[LAK on r2SCAN geometries] glassy InGaZnO4, O atom (bonded to 1 In, 2 Ga and 1 Zn; 2.92 Å from the defect) at an O vacancy holding two H (charge 0; as two H on metals; the missing O was bonded to 1 In, 1 Ga and 1 Zn; nearest metals Ga at 1.9 Å, Zn at 2.3 Å, In at 2.5 Å, Ga at 2.8 Å and Ga at 3.1 Å) (remark: such values missed their lab check; a learned potential made the glass; includes a lasting rearrangement of the glass; the sign means little, as η is near 1): oxygen-17 quadrupolar coupling C_Q = 3.14 MHz